DFT results

Crystal  Case  Method  Remark  Isotropic ²⁷Al hyperfine coupling a [MHz]  Axial ²⁷Al hyperfine coupling b (A∥ = a + 2b) [MHz]
corundum (Al2O3)  Ta_i, charge 0, spin 1/2, about C1 symmetry, nucleus: Al with 5 O at 1.79 to 2.05 Å, 2.31 Å from the atom with the most spin  DFT-HSE06  the isotropic part lacks core polarization  -35.5  0.62